rev-vdW-DF2 run on CH3CH2OH on ethylbenzene-modified Ru(0001) (1.3 ethylbenzene molecules nm⁻²), 1.59 nm² cell, PhEt: ethylbenzene finished: shortest O-Ru distance (adsorbate O, surface Ru) = 2.35 Å, longest C-H bond length in the adsorbate = 1.11 Å, adsorbate C–C bond length = 1.51 Å, C-O bond length of the adsorbed species = 1.46 Å, O-H bond length of the adsorbed species = 0.99 Å